First-principles data

## interstitial N in a stack of amorphous SiO2 between TiN(001) electrodes with 1.7 extra O per nm², interface #1, 2.0 Å from the electrode's outermost atomic layer, 8.6×10¹³/cm²
DFT-PBEsol results
remark: one site in one model; not checked against measurements
formation energy with the electron reservoir at the electrode Fermi level and N2 molecules as the atomic reservoir: 0.59 eV

## amorphous multicomponent oxide with In, Ga and Zn cations in a mole ratio of 1:4:1, O atom (neighbours Ga at 1.85 Å (which has 4 O), Zn at 1.93 Å (3 O), Ga at 2.01 Å (4 O); 2.54 Å from the defect) at an O vacancy holding one H (charge 0; as H on metal; the missing O was bonded to 2 Ga and 1 Zn; nearest metals Ga at 1.8 Å, Ga at 2.0 Å, Zn at 2.1 Å, Ga at 2.9 Å and Ga at 3.6 Å)
HSE06 on r2SCAN geometries results
remark: not checked against measurements; a learned potential made the glass; it may ionize in a larger cell; this form is never the stable one in HSE06
¹⁷O isotropic hyperfine coupling constant: -113 MHz
principal ¹⁷O hyperfine coupling constant of smallest magnitude: -106 MHz
principal value of A(¹⁷O) with the second-largest magnitude: -107 MHz
principal value of A(¹⁷O) with the largest magnitude: -126 MHz

## germanium (Ge) (Fd-3m), ordered alloy with Sn on 1 of 2 Ge sites, charge-neutral GeSn cell with F-43m symmetry, sheared on the (111) plane in the [11-2] direction, remaining stresses relaxed to zero
DFT (r2SCAN) results
ΔV/V0 at shear strain γ = 21%: -0.9 %
ΔV/V0 at shear strain γ = 24.5%: -1.4 %
ΔV/V0 at shear strain γ = 28%: -2.0 %
ΔV/V0 at shear strain γ = 31.5%: -2.7 %

## face-centered cubic rhodium, He interstitial migration, path: the lowest for long-range travel
DFT (r2SCAN) results
migration barrier: 0.13 eV